DFT (PBEsol) predicts that trigonal CdZnSSe(11-20) surface (P3m1, #156) (film thickness 4.0 Å) has an electron affinity of 3.58 eV.